Computed values

r2SCAN predicts that Li4CuNBrCl (Imm2) (+1% biaxial strain in the (010) plane) has a lattice parameter a of 3.685 Å, a unit cell dimension b of 6.079 Å, a lattice parameter c of 11.86 Å, a mass density of 2.758 g/cc, a ⟨d_NN⟩ of 2.106 Å and a minimum first-shell distance around Li of 1.978 Å.

HSE06 gives AgScSe2 (R-3m, No. 166) a lattice parameter a of 3.967 Å, a lattice parameter c of 23.51 Å, a mass density of 4.833 g/cc, a ⟨d_NN⟩ of 2.532 Å and an average distance between Sc and its 6 nearest neighbours of 2.708 Å. Experiment gives AgScSe2 (orthorhombic, AgErSe2 type, P212121) a density of 5.33 g/cm³ (X-ray density).

r2SCAN predicts that GaAl2As2Sb (Cm, No. 8) has a lattice parameter a of 13.68 Å, a unit cell dimension b of 4.131 Å, a lattice parameter c of 5.833 Å, a mass density of 4.399 g/cc, a ⟨d_NN⟩ of 2.490 Å and a β angle of the conventional unit cell of 115.2 degrees.

r2SCAN gives GaAl3N3As (Cm, No. 8) (at 6 GPa) a lattice parameter a of 12.14 Å, a unit cell dimension b of 3.294 Å, a lattice parameter c of 5.721 Å, a mass density of 4.344 g/cc, a ⟨d_NN⟩ of 1.953 Å and a minimum first-shell distance around N of 1.877 Å.

r2SCAN gives W2ZnO4 (Fd-3m) (-2.25% biaxial strain in the (111) plane) a lattice parameter a of 8.520 Å, a mass density of 10.71 g/cc, a ⟨d_NN⟩ of 1.936 Å, a minimum first-shell distance around W of 2.109 Å, a longest center-to-vertex distance in the W coordination polyhedron of 2.123 Å and a (111) out-of-plane strain of 4.242 %.

r²SCAN+D3(BJ) gives rhombohedral WS2 (+2.4% uniaxial strain along [1-100]) a lattice parameter a of 3.224 Å, a lattice parameter c of 18.47 Å, a mass density of 7.541 g/cc, a ⟨d_NN⟩ of 2.405 Å, a minimum first-shell distance around W of 2.405 Å and a longest center-to-vertex distance in the W coordination polyhedron of 2.426 Å. As measured, unstrained WS2 (3R, R3m) has a = 3.162, c = 18.5 Å and a density of 7.73 g/cm³.

r2SCAN gives PdNiGa2 (P4/mmm) a lattice parameter a of 2.941 Å, a lattice parameter c of 6.103 Å, a mass density of 9.580 g/cc and a ⟨d_NN⟩ of 2.541 Å.

r2SCAN gives Sn2Ge2STe3 (R3m, No. 160) a lattice parameter a of 4.232 Å, a lattice parameter c of 44.35 Å, a mass density of 5.775 g/cc and a ⟨d_NN⟩ of 2.848 Å.